- trigonal NbIr$_2$Sn$_2$Sb(0001) surface (P3m1): r2SCAN meta-GGA surface energy 0.5 J/m²
- tetragonal Ti$_3$NbAl$_2$(110) surface (I4/mmm): r2SCAN meta-GGA surface energy 2.2 J/m²
- monoclinic CuGe$_2$P$_3$(010) surface (Cc): r2SCAN meta-GGA surface energy 0.9 J/m²
- cubic Ta$_4$Rh$_3$B$_3$(100) surface (Pm-3m): r2SCAN meta-GGA surface energy 2.3 J/m²
- tetragonal Ti$_2$Sb(001) surface (I4/mmm): r2SCAN meta-GGA surface energy 1.0 J/m²
- hexagonal RuB(10-10) surface (P6$_3$/mmc): r2SCAN meta-GGA surface energy 2.2 J/m²
- tetragonal Ti$_7$Mo$_2$Al$_3$(101) surface (I4/mmm): r2SCAN meta-GGA surface energy 2.2 J/m²
- tetragonal HfIrPd$_2$(111) surface (P4/mmm): r2SCAN meta-GGA surface energy 2.1 J/m²